compound & symmetry & system & theory & remark & result \\
\hline
rutile MgF2 & P4_2/mnm, #136 & zirconium on the magnesium site & HSE06 hybrid DFT & - & zero-phonon transition energy for hole capture by the q = +1 defect 5.34 eV; dFC (hole capture, initial charge state +1) 1.66 eV; mean phonon energy Eph for capture of a hole by the +1 charge state 64 meV; Huang–Rhys factor (lower bound) for hole capture in the +1 charge state 25.7; classical hole capture barrier from the configuration coordinate diagram (initial charge +1) 2.05 eV; emission peak energy for radiative hole capture in charge state +1 3.69 eV \\
zinc-blende AlAs & F-43m, #216 & germanium on the arsenic site & HSE06 hybrid DFT & not checked against measurements & no-phonon line energy for electron trapping by the defect in charge state 0 1.64 eV; relaxation energy for electron capture in charge state 0 0.34 eV; average phonon energy ⟨ħω⟩ for electron trapping at a defect of charge 0 40 meV; lower bound on the electron–phonon coupling strength (Huang–Rhys S) for electron capture at defect charge 0 8.5; classical electron capture barrier for charge state 0 1.27 eV; luminescence peak if a centre of charge 0 captures an electron radiatively 1.31 eV \\
rutile SnO2 & P42/mnm & interstitial W & HSE06 hybrid DFT & a lower state may be missing; a charge may not be stable; the guest may have taken a host atom's site; this method missed its lab check on levels & no-phonon line energy for electron trapping by the defect in charge state +5 1.74 eV; relaxation energy for electron capture in charge state +5 0.94 eV; luminescence peak if a centre of charge +5 captures an electron radiatively 0.80 eV; emission bandwidth at 300 K for electron capture by a center of charge +5 0.53 eV \\
zinc-blende BN & - & hafnium on the boron site & DD-RSH-CAM & this method missed its lab check on levels & zero-phonon transition energy for hole capture by the q = 0 defect 5.61 eV; dFC (hole capture, initial charge state 0) 0.63 eV; mean phonon energy Eph for capture of a hole by the 0 charge state 104 meV; classical hole capture barrier from the configuration coordinate diagram (initial charge 0) 9.92 eV; emission peak energy for radiative hole capture in charge state 0 4.98 eV; emission linewidth at 300 K for hole capture by the 0 charge state 0.61 eV \\
wurtzite CdS & P6_3mc, #186 & antimony on the cadmium site & DD-RSH-CAM & a charge may not be stable & no-phonon line energy for electron trapping by the defect in charge state +2 1.93 eV; relaxation energy for electron capture in charge state +2 0.53 eV; average phonon energy ⟨ħω⟩ for electron trapping at a defect of charge +2 37 meV; lower bound on the electron–phonon coupling strength (Huang–Rhys S) for electron capture at defect charge +2 14.2; classical electron capture barrier for charge state +2 0.94 eV; luminescence peak if a centre of charge +2 captures an electron radiatively 1.40 eV \\
YAl3N4 & Cm, #8 & cobalt on the aluminum site, an ordered alloy, on the 2a site with 4 N neighbours at a mean 1.96 Å & r2SCAN with HSE06 band edges & this method missed its lab check on levels & no-phonon line energy for electron trapping by the defect in charge state 0 1.92 eV; relaxation energy for electron capture in charge state 0 0.57 eV; average phonon energy ⟨ħω⟩ for electron trapping at a defect of charge 0 74 meV; lower bound on the electron–phonon coupling strength (Huang–Rhys S) for electron capture at defect charge 0 7.7; classical electron capture barrier for charge state 0 0.80 eV; emission bandwidth at 300 K for electron capture by a center of charge 0 0.51 eV \\
baddeleyite-type HfO2 & - & cobalt on the hafnium site & DD-RSH-CAM & this method missed its lab check on levels & no-phonon line energy for electron trapping by the defect in charge state -1 3.98 eV; relaxation energy for electron capture in charge state -1 1.23 eV; average phonon energy ⟨ħω⟩ for electron trapping at a defect of charge -1 74 meV; lower bound on the electron–phonon coupling strength (Huang–Rhys S) for electron capture at defect charge -1 16.6; classical electron capture barrier for charge state -1 1.54 eV; luminescence peak if a centre of charge -1 captures an electron radiatively 2.75 eV \\
HfZrO4 & P21 & B on Zr's site, an ordered alloy & DD-RSH-CAM & this method missed its lab check on levels & no-phonon line energy for electron trapping by the defect in charge state 0 4.92 eV; relaxation energy for electron capture in charge state 0 1.47 eV; average phonon energy ⟨ħω⟩ for electron trapping at a defect of charge 0 55 meV; lower bound on the electron–phonon coupling strength (Huang–Rhys S) for electron capture at defect charge 0 26.5; classical electron capture barrier for charge state 0 2.03 eV; luminescence peak if a centre of charge 0 captures an electron radiatively 3.45 eV \\
anatase TiO2 & - & iridium on the titanium site & r2SCAN with HSE06 band edges & - & no-phonon line energy for electron trapping by the defect in charge state +2 1.90 eV; relaxation energy for electron capture in charge state +2 0.61 eV; average phonon energy ⟨ħω⟩ for electron trapping at a defect of charge +2 75 meV; lower bound on the electron–phonon coupling strength (Huang–Rhys S) for electron capture at defect charge +2 8.1; classical electron capture barrier for charge state +2 0.68 eV; emission bandwidth at 300 K for electron capture by a center of charge +2 0.53 eV \\
alpha-Ga2O3 & - & cobalt interstitial & DD-RSH-CAM & a lower state may be missing; this method missed its lab check on levels & no-phonon line energy for electron trapping by the defect in charge state +3 3.83 eV; relaxation energy for electron capture in charge state +3 1.11 eV; average phonon energy ⟨ħω⟩ for electron trapping at a defect of charge +3 74 meV; lower bound on the electron–phonon coupling strength (Huang–Rhys S) for electron capture at defect charge +3 15.0; classical electron capture barrier for charge state +3 1.66 eV; luminescence peak if a centre of charge +3 captures an electron radiatively 2.72 eV \\
InAl7N8 & Cm, #8 & oxygen on the nitrogen site, an ordered alloy, on the 4b site with 3 Al + 1 In neighbours at a mean 1.92 Å & DD-RSH-CAM & a lower state may be missing; a charge may not be stable; this method missed its lab check on levels & zero-phonon transition energy for hole capture by the q = 0 defect 4.74 eV; dFC (hole capture, initial charge state 0) 1.10 eV; mean phonon energy Eph for capture of a hole by the 0 charge state 68 meV; Huang–Rhys factor (lower bound) for hole capture in the 0 charge state 16.3; classical hole capture barrier from the configuration coordinate diagram (initial charge 0) 3.00 eV; emission peak energy for radiative hole capture in charge state 0 3.64 eV \\
zinc-blende CdTe & - & platinum on the cadmium site & r2SCAN+rVV10 with HSE06 band edges & - & zero-phonon transition energy for hole capture by the q = -1 defect 1.06 eV; dFC (hole capture, initial charge state -1) 0.20 eV; mean phonon energy Eph for capture of a hole by the -1 charge state 11 meV; Huang–Rhys factor (lower bound) for hole capture in the -1 charge state 17.7; classical hole capture barrier from the configuration coordinate diagram (initial charge -1) 0.91 eV; emission linewidth at 300 K for hole capture by the -1 charge state 0.24 eV \\